First-principles data

At the optB88-vdW//rev-vdW-DF2 level, the surface reaction IrO(ads) → Ir(ads) + O(ads) on Ir(211) (remark: the same calculation in rev-vdW-DF2 missed its lab check; the barrier may be too low, as DFT didn't follow the whole path) shows an activation barrier from the adsorbed reactant of 1.09 eV. According to ωB97M-V/C-PCM//B3LYP-D4, the cleavage of the Si–Ge bond by aqueous F⁻ in the Si(GeH3)2(OH)-GeH3 cluster model of SiGe (3 additional explicit H₂O, etchant at 1 mol L⁻¹, associative reaction path) (remark: this method missed its lab check) has a Gibbs energy of the reactant complex relative to the separated reactants (25 °C) of 22.4 kJ/mol, a Gibbs energy of the first transition state relative to the separated reactants (Si-F forms, 25 °C) of 35.1 kJ/mol, a Gibbs energy of the first intermediate relative to the separated reactants (adduct, 25 °C) of 19.8 kJ/mol, a Gibbs energy of the second intermediate relative to the separated reactants (with the bond broken and a new group on the center, 25 °C) of 27.7 kJ/mol, a Gibbs energy of the third transition state relative to the separated reactants (H transfer, 25 °C) of 32.1 kJ/mol and a Gibbs energy of the product complex relative to the separated reactants (25 °C) of -43.5 kJ/mol.